DFT results

YInSe3 [R3c], neutral Se vacancy, 30-atom cell, from the pure elements by PET-OMat-S+D3(BJ) (machine-learned potential) -> defect formation enthalpy ΔHf 1.97 eV
monoclinic intermetallic Rh6PtGa [#12], neutral platinum antisite on the rhodium site (next to 3 Ga, 1 Pt and 8 Rh), 32-atom host supercell, chemical potentials taken from the elemental phases by HSE06 (remark: doubtful: it includes the strain energy of another functional's geometry) -> defect formation enthalpy ΔHf -0.06 eV
rhombohedral Sc6AlN7 (scandium aluminum nitride) [#148], neutral missing nitrogen atom (next to 1 Al and 5 Sc), 28-atom host supercell, chemical potentials taken from the elemental phases by r2SCAN+D3(BJ)-ATM -> defect formation enthalpy ΔHf 3.94 eV
tetragonal intermetallic ScHf4In5 [#123], neutral missing scandium atom, 40-atom host supercell, chemical potentials taken from the elemental phases by PBEsol -> defect formation enthalpy ΔHf 1.27 eV